Calculated properties

Q: What does r²SCAN give for triclinic copper aluminum molybdenum oxide (CuAlMo2O8) (P-1)?
A: The bulk modulus is 7 GPa.

Task: estimate the r²SCAN result for orthorhombic hafnium tantalum lead boride (HfTa3PbB4) (Immm).
Answer: bulk modulus 159 GPa

Task: estimate the r²SCAN result for monoclinic manganese oxide (Mn5O4) (Cm).
Answer: bulk modulus 122 GPa

Task: estimate the r²SCAN result for monoclinic Ag4Mg8ZnAl3Te16 (Pm).
Answer: bulk modulus 41 GPa

Task: estimate the r²SCAN+rVV10 result for CNS2F5 (P-1).
Answer: bulk modulus 11 GPa

Task: estimate the r²SCAN+rVV10 result for orthorhombic GeS (Pnma).
Answer: bulk modulus 33 GPa
As measured, GeS (Pnma) has a bulk modulus of 40.7 GPa (alpha-SnS type).

Q: What does r²SCAN give for orthorhombic NaTl3Ag2Mg2Hg2S10 (C222)?
A: The bulk modulus is 52 GPa.

Q: What does r²SCAN give for W2C (Pnnm)?
A: The bulk modulus is 352 GPa.

Q: What does r²SCAN give for Au2InGe3As (Pmma)?
A: The bulk modulus is 75 GPa.

Task: estimate the r²SCAN result for triclinic NiAl3Si2O10 (P-1).
Answer: bulk modulus 187 GPa

Task: estimate the r²SCAN result for triclinic KGaAs2O7 (P-1).
Answer: bulk modulus 54 GPa

Task: estimate the r²SCAN result for tetragonal tantalum silicide (Ta3Si) (P42/n).
Answer: bulk modulus 221 GPa